First-principles data

r2SCAN predicts that an O atom (bonded to 2 In and 1 Ga; 2.80 Å from the defect) at interstitial H (charge +1; as a hydroxyl; nearest metals Zn at 2.4 Å, In at 2.6 Å, Zn at 2.6 Å, Zn at 2.8 Å and In at 2.9 Å) in low-density amorphous InGaZnO₄ (5.24 g/cm³) (remark: not checked against measurements; a learned potential made the glass; without the cell's charged background, about 0.2 eV higher per unit of positive charge; with the core hole its sign may differ) has an O 1s XPS binding energy shift (initial-state approximation) referenced to the mean of all O sites in the defect-free film of 0.24 eV and a change in the atom's initial-state O 1s binding energy on introducing the defect of 0.12 eV.